Calculated properties

| Compound | Symmetry | Case | Functional | Energy of formation [eV] |
|---|---|---|---|---|
| Mg2CuAg | P4/mmm | neutral Cu vacancy, Cu-rich | r2SCAN | 0.41 |
| Zn5SeS4 | I-4 | neutral Zn vacancy, Zn-rich | r2SCAN+rVV10 | 4.34 |
| La2Au12Ga7 | P-6 | neutral Ga vacancy, Ga-rich | r2SCAN | 0.38 |
| tetragonal MgZr4N5 | I4/m | neutral vacancy on the nitrogen sublattice (V_N), N-rich | r2SCAN | 4.11 |
| rhombohedral Sr6YGa(BO3)6 | R-3 | neutral vacancy on the oxygen sublattice (V_O), O-rich | r2SCAN | 6.01 |
| Mg2Ag5Cd5 | C2/m | neutral Mg vacancy, Mg-rich | r2SCAN | 0.99 |
| tetragonal Bi3O2S3 | I4/mmm | neutral vacancy on the sulfur sublattice (V_S), S-rich | r2SCAN+D4 | 0.71 |
| MgGeO3 | R3c | neutral O vacancy, O-rich | r2SCAN | 4.91 |
| monoclinic Mg2HgSe3 | Cc | neutral vacancy on the magnesium sublattice (V_Mg), Mg-rich | r2SCAN | 4.83 |
| monoclinic HfZrO | P2_1/c | neutral vacancy on the oxygen sublattice (V_O), O-rich | r2SCAN | 5.66 |
| cation-ordered wurtzite Zn3WN4 | - | neutral vacancy on the tungsten sublattice (V_W), W-rich | r2SCAN+rVV10 | 7.49 |
| trigonal InAsSe | P3m1 | neutral vacancy on the selenium sublattice (V_Se), Se-rich | r2SCAN | 1.88 |
| half-Heusler TiPtSn | - | neutral vacancy on the platinum sublattice (V_Pt), Pt-rich | r2SCAN | 3.84 |
| orthorhombic Ra2BiFeS5 | Pnma | neutral vacancy on the bismuth sublattice (V_Bi), Bi-rich | r2SCAN+rVV10 | 2.93 |
| cubic ZrRh2Cd | Fm-3m | neutral vacancy on the rhodium sublattice (V_Rh), Rh-rich | r2SCAN | 1.87 |
| orthorhombic TbWB4 | Pbam | neutral vacancy on the terbium sublattice (V_Tb), Tb-rich | r2SCAN | 5.97 |
| příbramite (CuSbSe2) | Pnma | neutral Cu vacancy, Cu-rich | r2SCAN | 0.25 |
| orthorhombic ZrFeIr | Imma | neutral vacancy on the iron sublattice (V_Fe), Fe-rich | r2SCAN | 2.16 |
| zinc telluride | - | neutral vacancy on the zinc sublattice (V_Zn), Zn-rich | r2SCAN | 2.60 |
| chalcopyrite ZnGeSb2 | - | neutral vacancy on the zinc sublattice (V_Zn), Zn-rich | r2SCAN+rVV10 | 1.02 |
| beta-calcium metaphosphate | - | neutral vacancy on the oxygen sublattice (V_O), O-rich | r2SCAN | 3.95 |
| trigonal Rb2Al2Sb2O7 | P-3m1 | neutral vacancy on the oxygen sublattice (V_O), O-rich | r2SCAN+rVV10 | 5.04 |
| orthorhombic Ba5In2I2 | Cmce | neutral vacancy on the iodine sublattice (V_I), I-rich | r2SCAN+rVV10 | 3.39 |
| NbBO4 | I41/amd | neutral Nb vacancy, Nb-rich | r2SCAN | 17.22 |
| monoclinic KFePO4 | P2_1/c | neutral vacancy on the oxygen sublattice (V_O), O-rich | r2SCAN+U | 4.65 |
| Hg2ZnTe3 | Cc | neutral Zn vacancy, Zn-rich | r2SCAN | 1.93 |
| monoclinic MgCd2Te3 | Cc | neutral vacancy on the tellurium sublattice (V_Te), Te-rich | r2SCAN | 3.04 |
| O'3-NaNiO2 | C2/m | neutral Na vacancy, Na-rich | r2SCAN+U | 3.24 |
| rhombohedral Y2Co7 | R-3m | neutral vacancy on the yttrium sublattice (V_Y), Y-rich | r2SCAN | 1.72 |
| monoclinic Ag2GaTe3 | Cc | neutral vacancy on the tellurium sublattice (V_Te), Te-rich | r2SCAN+rVV10 | 1.50 |
| monoclinic AgZnGaSe3 | Cm | neutral vacancy on the silver sublattice (V_Ag), Ag-rich | r2SCAN+rVV10 | 0.35 |
| monoclinic AgNiPd2O6 | C2/m | neutral vacancy on the oxygen sublattice (V_O), O-rich | r2SCAN | 1.51 |